bare Ag(111), ordered monolayer of the thiol C11H25NS (R-SH → RS* + ½ H2, R = 11-aminoundecyl) | optB88-vdW on rev-vdW-DF2 geometries (remark: this kind of calculation missed its lab check; without the metal adatoms that real thiolates bind) | coverage Γ of lowest E per molecule (tested at 3.97, 4.63 and 5.56) 4.63 molecules/nm²
clean (110) facet of GaSb, etch step *Ga + *SbH2 + HBr(g) → *Ga-Br + SbH3(g) (HBr turning SbH2 into SbH3; once the site has reacted with 2 HBr), 1.58 nm² cell | HSE06-D3(BJ)//r²SCAN+rVV10 (remark: not checked against measurements; a higher saddle may lie on the way; the barrier may be largely the molecule's release from another site; the saddle covers only a later part of the step) | activation energy from the adsorbed state 0.72 eV | transition-state energy relative to the separated reactants 0.10 eV
cuprite Cu2O, Cl–Cl complex (ClO–ClO), in its lowest form at each charge | HSE06 (remark: not checked against measurements) | charge-state transition level (0/-1) referenced to the VBM 1.28 eV | shift per unit pressure of the (0/-1) defect level measured from the valence band edge, ET − EV -4 meV/GPa | ∂(E_CBM − ε(0/-1))/∂P 28 meV/GPa
Ti2N (P42/mnm), interstitial I, most stable site, I next to 8 Ti and 3 N, host Ti/N displaced off the lattice sites, I taken from HI with release of H2 | PBEsol on rescaled r²SCAN geometries (remark: not checked against measurements; the lowest interstitial has a host atom off its site, which may take a high barrier to reach; in the undisturbed crystal it would dissolve less, bind to vacancies more strongly and perhaps move faster; the small cell strains the interstitial, raising its energy) | solution energy E_sol excluding zero-point energy 6.35 eV | ΔE_sol (with r2SCAN ZPE correction) 6.38 eV
Ge DB backed by three Ge atoms near the Ge(001)/GeO2 interface, 1.5 Å into the Ge from interface 2, total charge 0, reaction: Ge-H + H2O → Ge-OH + H2 | r²SCAN (remark: one path at one site in one model; the products have a lower arrangement; not checked against measurements) | EFS relative to isolated neutral passivated site + H2O(g) 0.15 eV
single Cu adatom at an A step (with a square microfacet) of Mg(0001) | transition-state theory on PBEsol with r²SCAN+rVV10's prefactor (remark: the same calculation in r2SCAN+rVV10 missed its lab check on barriers; the adatom is metastable, as it's lower once it enters or rearranges the surface; only a scale, as the barrier is under 3 kT) | adatom jump rate per path on the terrace at 25 °C 3.2e+11 s⁻¹ | adatom jump rate per path on the terrace at 100 °C 4.1e+11 s⁻¹ | adatom jump rate per path on the terrace at 250 °C 5.6e+11 s⁻¹ | adatom jump rate per path on the terrace at 400 °C 6.6e+11 s⁻¹
amorphous Ta2O5 with 4.7 OH groups/nm², Si atom (in C3H9Si; bonded to 3 C, and to O of the surface) of reacted SiMe3Cl (split into C3H9Si (on O) and Cl (with no bond to the surface)), coverage 0.79 per nm² | r²SCAN ΔSCF on r²SCAN+rVV10 geometries (remark: not checked against measurements; one small patch, and a learned potential made the glass; the surface is metastable, as it has a lower form; other products may be lower) | Si 2p3/2 CLS (ref.: Si bonded to 3 C and 1 Cl in gas-phase TMSCl) -1.93 eV | ΔEIS(Si 2p3/2) relative to Si bonded to 3 C and Cl in gaseous SiMe3Cl -0.90 eV | final-state effect in the Si 2p3/2 core-level binding energy shift with respect to Si coordinated to 3 C and Cl in gas-phase TMCS -1.03 eV
diamond cubic Si (Fd-3m), Au–Si complex (Au_Si–Si_i), net spin 1 μB at charge 0 and 0 μB at charge -1, in a metastable form at charge -1 | HISS (remark: it has rearranged away from the named sites; one charge is never the lowest (negative U); such values missed their lab check) | Eem for hole capture at q = -1 (vertical, if radiative) 1.41 eV